DFT results

[rev-vdW-DF2] the reaction AlCl3* + ScCl3* → AlCl4* + ScCl2* on Al/Sc-terminated Al3Sc(111) (remark: this method missed its lab check; only an estimate, as no saddle converged; further bonds break past the saddle; the top lies below the separated reactants or products): activation barrier from the separately adsorbed reactants = 0.35 eV
[transition-state theory on rev-vdW-DF2//r²SCAN+rVV10] clean Si(001)-2×1 at an in-plane strain of −3.0%, reaction N (adatom) + Si (top layer) → N (top layer) + Si (adatom) (an adatom's exchange into the top layer), 2.22 nm² simulation cell (remark: not checked against measurements): log10 of the rate constant of crossing the barrier in s⁻¹ (400 °C) = 7.1, log10 of the rate constant of crossing the barrier in s⁻¹ (600 °C) = 8.4, log10 of the rate constant of crossing the barrier in s⁻¹ (800 °C) = 9.3, log10 of the rate constant of crossing the barrier in s⁻¹ (1000 °C) = 9.9
[r²SCAN ΔSCF] wurtzite OZn (P63mc), substitutional Ir impurity at the Zn site, charge +3, atom: O with 1 Ir at 1.88 Å and 3 Zn at 2.11 to 2.18 Å, 1.9 Å from the defect (remark: such values missed their lab check): initial-state part of the O 1s shift (relative to the perfect crystal) = 3.12 eV
[scalar-relativistic Hartree-Fock] an isolated pair of neutral Se atoms, lowest electronic state found, head-on collision, by centre-of-mass energy (remark: not checked against measurements): distance of closest approach (at 1000 eV) = 0.609 Å, distance of closest approach (at 3000 eV) = 0.4237 Å
[r²SCAN+rVV10] methylated a-SiO2 (SiOCH model) with 2.8 Si-CH3 and 1.4 OH per nm², reaction O-H* + Ru(tmm)(CO)3 → O-Ru(CO)3(tmm·H)* (Ru(tmm)(CO)3 = tricarbonyl(trimethylenemethane)ruthenium) at a full inhibitor layer of HCOOH (bound by HCOOH + OH* → CHO2* + H2O; 1.4 per nm²), less one molecule per cell,, 1.45 nm² periodic slab model (remark: not checked against measurements; one patch of a glass that a learned potential made; the slab may have a lower form): transition-state energy (relative to the separated reactants) = 2.06 eV, activation barrier (from the adsorbed state) = 2.59 eV, shift of the transition-state energy by the inhibitor (inhibited less uninhibited surface, each at its best site) = 1.60 eV, reaction energy (from the separated reactants to the adsorbed products) = 1.08 eV
[scalar-relativistic r²SCAN] two-atom system of uncharged As and Hg in free space, lowest state found, head-on (180° c.m. scattering), c.m. energies (remark: not checked against measurements): distance of closest approach (at 1 eV) = 2.168 Å, distance of closest approach (at 3 eV) = 1.935 Å, distance of closest approach (at 10 eV) = 1.684 Å, distance of closest approach (at 30 eV) = 1.440 Å, distance of closest approach (at 100 eV) = 1.171 Å, distance of closest approach (at 300 eV) = 0.935 Å
[ωB97M-V//ωB97X-D3(BJ)] gas-phase dissociation ZnPh2⁺ → ZnPh + Ph⁺ (remark: not checked against measurements): dissociation energy at 0 K = 3.06 eV
[ωB97M-V//ωB97X-D3(BJ)] the gas-phase dissociation Mo(O2CH)2⁻ (rearranged) → Mo(O2CH) + O2CH⁻ (remark: not checked against measurements; a ground state's spin is unsure): dissociation energy at 0 K = 2.59 eV
[r²SCAN+rVV10] Si0.5Ge0.5(100)-(2×1), with one Cl on each dimer atom, etch step (*Ge)2(*SiCl)GeCl + Cl2(g) → (*Ge)2GeCl2 + *SiCl2 (Cl2 breaking the Ge-Si dimer bond), at the Ge that starts bonded to Cl at 2.16, Ge at 2.44, Ge at 2.45 and Si at 2.47 Å, whose 2.47 Å bond breaks, 1.22 nm² cell (remark: a state is metallic, and so sensitive to the k-mesh; one random arrangement of the alloy): change in the cell's outward dipole (at the transition state, from the surface before the step) = -0.11 e Å, Hirshfeld charge of the reacting Si atom (at the transition state) = 0.11 e, Hirshfeld charge of the reacting Ge atom (at the transition state) = 0.11 e
[r2SCAN] a-InGaZnO4 (cooling rate 270 K/ps), O atom (bonded to 1 In and 2 Ga; 3.34 Å from the defect) at an O vacancy holding one H (charge +1; as H on metal; the missing O was bonded to 2 In and 2 Ga; nearest metals Ga at 1.8 Å, In at 2.1 Å, Ga at 2.3 Å, In at 2.5 Å and In at 3.6 Å) (remark: not checked against measurements; a learned potential made the glass; without the cell's charged background, about 0.2 eV higher per unit of positive charge; with the core hole its sign may differ): initial-state O 1s binding-energy shift (relative to its element's mean in the defect-free film) = 0.19 eV, initial-state O 1s binding-energy shift (relative to the same atom without the defect) = 0.07 eV
[r2SCAN] amorphous In-Zn oxide (In:Zn = 1:3), Zn atom (bonded to 4 O; 3.18 Å from the defect) at interstitial H (charge -1; as H on metal; nearest metals Zn at 1.6 Å, Zn at 1.9 Å, In at 2.7 Å, Zn at 2.9 Å and Zn at 2.9 Å) (remark: not checked against measurements; a learned potential made the glass; usually not the lowest form at this charge; includes a lasting rearrangement of the glass; without the cell's charged background, about 0.2 eV higher per unit of positive charge; with the core hole its sign may differ): initial-state Zn 1s binding-energy shift (relative to its element's mean in the defect-free film) = -0.07 eV, initial-state Zn 1s binding-energy shift (relative to the same atom without the defect) = 0.14 eV
[PBEsol + Landauer transport] N segregated to the Σ3 (112)[1-10] coherent twin STGB in body-centred cubic Mo, at interstitial sites, 1.37 atoms nm⁻² of solute (remark: the same calculation in r2SCAN missed its lab check on pure metals' clean boundaries): specific resistance added to the clean boundary's = 0.055 fΩ m², specific resistance = 0.697 fΩ m², mean electron reflection probability = 46.4 %, Landauer conductance per area = 0.6654 ×10¹⁵ S/m²
[HSE06 on r²SCAN geometries] amorphous ternary oxide containing indium and gallium in a mole ratio of 1 to 2, O atom (bonded to 2 In and 1 Ga; to 2 In and 2 Ga without the defect; 1.59 Å from the defect) at interstitial H (charge +1; as a hydroxyl; nearest metals Ga at 2.4 Å, Ga at 2.5 Å, In at 2.6 Å, In at 2.9 Å and In at 3.1 Å) (remark: such values missed their lab check; a learned potential made the glass; the sign means little, as η is near 1): quadrupole coupling C_Q of ¹⁷O = -3.68 MHz
[r²SCAN+rVV10] hydroxylated monoclinic ZrO2(-111), with 4.5 bridging OH per nm², reaction C6H6N* + H* → aniline at a full inhibitor layer of aniline (bound by aniline + OH* → C6H6N* + H2O; 2.3 per nm²), 1.33 nm² cell (remark: this method missed its lab check on layers' densities and losses): activation barrier = 0.33 eV, reaction energy (to the adsorbed products) = -0.10 eV, reaction energy (to the separated products) = 1.62 eV, desorption energy of the gaseous product = 1.73 eV
[rev-vdW-DF2] acac* + NH3* → Hacac* + NH2* on Ir(111), Hacac: acetylacetone (enol), acac: acetylacetonate (remark: not checked against measurements): reaction energy (each species adsorbed separately) = 0.41 eV
[r²SCAN+rVV10] acetone adsorbed on bare NiSi(010), in the setting Pnma, whose b is the shortest axis, coverage 0.89 per nm², intact (remark: the thin slab distorts; the surface is metastable, as it has a lower form): deformation energy of the surface = 0.29 eV, deformation energy of the adsorbate = 2.91 eV, interaction energy of the deformed adsorbate and surface = -5.61 eV, nonlocal dispersion term of the adsorption energy = -0.37 eV
[r²SCAN ΔSCF on r²SCAN+rVV10 geometries] clean W(110) surface, surface W atom (bonded to 2 H and 10 W, and to 2 C of the adsorbate; 0.2 Å above the adsorbate-free surface's top heavy atom) beside intact adsorbed (2,4-dimethylpentadienyl)(ethylcyclopentadienyl)ruthenium, coverage = 0.88/nm2 (remark: its lab check passed, but had no case like this; partly dissociated, with a bond stretched by over 18%): core-level W 4f7/2 binding energy (from the Fermi level, calibrated to one measured line) = 31.63 eV, core-level W 4f7/2 binding-energy shift (relative to the substrate's own line) = 0.24 eV, initial-state part of the W 4f7/2 shift (relative to the substrate's own line) = 0.42 eV, final-state (screening) part of the W 4f7/2 shift (relative to the substrate's own line) = -0.18 eV
[PBEsol] β-Ga2O3, substitutional Zr impurity at the Ga site, octahedral Ga site, +1 charge state: distance from Zr to O (the 2 nearest O) = 2.02 Å, stretching force constant between Zr and O (the 2 nearest O) = 11.4 eV/Å², distance from Zr to O (the 3rd nearest O) = 2.03 Å, stretching force constant between Zr and O (the 3rd nearest O) = 9.8 eV/Å², distance from Zr to O (the 4th nearest O) = 2.13 Å, stretching force constant between Zr and O (the 4th nearest O) = 5.6 eV/Å²
[DD-r²SCAN] diamond cubic Si (Fd-3m), interstitial Nb, net spin 2 μB at charge +1 and 1 μB at charge 0 (remark: such values missed their lab check): relaxation energy (charge +1, from the geometry of charge 0) = 0.08 eV, Huang Rhys factor (charge +1, from the geometry of charge 0) = 3.1, effective phonon energy (charge +1, along the +1/0 configuration coordinate) = 25 meV, relaxation energy (charge 0, from the geometry of charge +1) = 0.08 eV, Huang Rhys factor (charge 0, from the geometry of charge +1) = 3.0, effective phonon energy (charge 0, along the +1/0 configuration coordinate) = 25 meV
[scalar-relativistic ωB97M-V] an isolated pair of neutral I and Ta atoms, lowest electronic state found, relative to the separate atoms (remark: not checked against measurements; lacks spin-orbit coupling, which matters here): interaction energy (1.8 Å apart) = 9.955 eV, interaction energy (2 Å apart) = 2.325 eV, interaction energy (2.2 Å apart) = -1.080 eV, interaction energy (2.4 Å apart) = -2.483 eV
[rev-vdW-DF2] *CH3CH(CH)CH3 → *CH3CH(C)CH3 + *H on the Al/Co-terminated CoAl(110) facet: C-H distance in the transition state (breaking bond) = 1.41 Å, magnitude of the transition state's imaginary frequency (rigid slab) = 302 cm-1, net Bader charge on the adsorbate in the transition state = -0.66 e, zero-point correction to the forward barrier = -0.05 eV
[r2SCAN] O vacancy in a stack of orthorhombic Hf0.5Zr0.5O2 between W(001) electrodes, in orthorhombic Hf0.5Zr0.5O2, 4.1 Å from the outermost electrode plane at interface 1, site coordinated by 1 Hf and 2 Zr, 7.5×10¹³ cm⁻² (remark: one site in one model): number of Bader electrons that the electrode gains from the defect = -0.02, shortest distance across the vacancy, Zr-Hf = 3.44 Å
[RPBE] antimony impurity at the CSL Σ5 (210)[001] symmetric tilt boundary in fcc copper, 1 solute atom per 0.86 nm² (remark: the same calculation in r2SCAN missed its lab check): segregation energy from a substitutional site in bulk Cu (negative if bound) (most stable site) = -0.75 eV
[RPBE//rev-vdW-DF2] the reaction acac* + N2H4* → Hacac* + NH2NH* on Ni(111), Hacac: acetylacetone (enol), acac: acetylacetonate (remark: not checked against measurements): reaction energy (each species adsorbed separately) = -0.08 eV